Calculated properties

IrTiSr2O6 (space group C2/m, monoclinic) by r2SCAN meta-GGA → average frequency weighted by the Sr partial VDOS 123 cm⁻¹, average frequency weighted by the Ti partial VDOS 284 cm⁻¹, average frequency weighted by the Ir partial VDOS 202 cm⁻¹, average frequency weighted by the O partial VDOS 400 cm⁻¹
rocksalt AgCl by r2SCAN meta-GGA → average frequency weighted by the Ag partial VDOS 65 cm⁻¹, average frequency weighted by the Cl partial VDOS 133 cm⁻¹
IrP3O9 (space group P-1, triclinic) by r2SCAN meta-GGA → average frequency weighted by the Ir partial VDOS 183 cm⁻¹, average frequency weighted by the P partial VDOS 641 cm⁻¹, average frequency weighted by the O partial VDOS 552 cm⁻¹
Sc2MoO6 (space group P42/mnm) by r2SCAN meta-GGA → average frequency weighted by the Sc partial VDOS 259 cm⁻¹, average frequency weighted by the Mo partial VDOS 250 cm⁻¹, average frequency weighted by the O partial VDOS 430 cm⁻¹
SnZn2SiP4 (space group I-4, tetragonal) by r2SCAN meta-GGA → average frequency weighted by the Zn partial VDOS 151 cm⁻¹, average frequency weighted by the Sn partial VDOS 142 cm⁻¹, average frequency weighted by the Si partial VDOS 351 cm⁻¹, average frequency weighted by the P partial VDOS 307 cm⁻¹
WLu2O6 (space group P2/c, monoclinic) by r2SCAN meta-GGA → average frequency weighted by the Lu partial VDOS 134 cm⁻¹, average frequency weighted by the W partial VDOS 203 cm⁻¹, average frequency weighted by the O partial VDOS 463 cm⁻¹
InBiO3 (space group R-3, rhombohedral) by r2SCAN meta-GGA → average frequency weighted by the Bi partial VDOS 103 cm⁻¹, average frequency weighted by the In partial VDOS 165 cm⁻¹, average frequency weighted by the O partial VDOS 360 cm⁻¹
Al3Sn(BO3)4 (space group R32) by r2SCAN meta-GGA → average frequency weighted by the Al partial VDOS 416 cm⁻¹, average frequency weighted by the Sn partial VDOS 125 cm⁻¹, average frequency weighted by the B partial VDOS 906 cm⁻¹, average frequency weighted by the O partial VDOS 538 cm⁻¹
MgSrGe (space group P4/nmm, tetragonal) by r2SCAN meta-GGA → average frequency weighted by the Sr partial VDOS 101 cm⁻¹, average frequency weighted by the Mg partial VDOS 224 cm⁻¹, average frequency weighted by the Ge partial VDOS 129 cm⁻¹
CuGaGeS4 (space group I-4) by r2SCAN meta-GGA → average frequency weighted by the Cu partial VDOS 118 cm⁻¹, average frequency weighted by the Ga partial VDOS 180 cm⁻¹, average frequency weighted by the Ge partial VDOS 206 cm⁻¹, average frequency weighted by the S partial VDOS 268 cm⁻¹
AlInMnTe4 (space group I-4, tetragonal) by r2SCAN+rVV10 → average frequency weighted by the Mn partial VDOS 155 cm⁻¹, average frequency weighted by the In partial VDOS 116 cm⁻¹, average frequency weighted by the Al partial VDOS 277 cm⁻¹, average frequency weighted by the Te partial VDOS 100 cm⁻¹
Bi10Te3 (space group R-3m, rhombohedral) by r2SCAN+rVV10 → mean phonon frequency 76 cm⁻¹, Debye temperature from the first moment of the phonon density of states 145 K, largest frequency gap in the phonon band structure 0 cm⁻¹, zero-point vibrational energy 14.1 meV per atom, constant-volume specific heat (Cv, 298 K) 0.129 J/(g K)
CsCl-type AuCs by r2SCAN meta-GGA → average frequency weighted by the Cs partial VDOS 53 cm⁻¹, average frequency weighted by the Au partial VDOS 35 cm⁻¹
CaAuIn (space group Pnma) by r2SCAN meta-GGA → average frequency weighted by the Ca partial VDOS 149 cm⁻¹, average frequency weighted by the Au partial VDOS 73 cm⁻¹, average frequency weighted by the In partial VDOS 108 cm⁻¹
ScAgP2O7 (space group P2_1/c, monoclinic) by r2SCAN meta-GGA → average frequency weighted by the Ag partial VDOS 66 cm⁻¹, average frequency weighted by the Sc partial VDOS 289 cm⁻¹, average frequency weighted by the P partial VDOS 639 cm⁻¹, average frequency weighted by the O partial VDOS 510 cm⁻¹
CrAgBaSe3 (space group P2_1/m, monoclinic) by r2SCAN meta-GGA → mean phonon frequency 128 cm⁻¹, Debye temperature from the first moment of the phonon density of states 245 K, largest frequency gap in the phonon band structure 7 cm⁻¹, zero-point vibrational energy 23.8 meV per atom, constant-volume specific heat (Cv, 298 K) 0.270 J/(g K)